First-principles data

| Compound | Case | Functional | Remark | Lowest resonant phonon-scattering frequency (sharp or broad, from the scattering phase shifts) [THz] |
|---|---|---|---|---|
| alpha-Ga₂O₃ | vacancy on O's site, neutral charge state | r²SCAN + T-matrix | not checked against measurements; the change in the bonds probably reaches beyond the atoms calculated; a lower structure may have been missed; this charge state may not be the stable one | 1.5 |
| cubic BP | La substituting for B (La_{B}), neutral, La relaxed off-center | r²SCAN + T-matrix | not checked against measurements; rough, as an atom is too loosely held to be harmonic | 1.1 |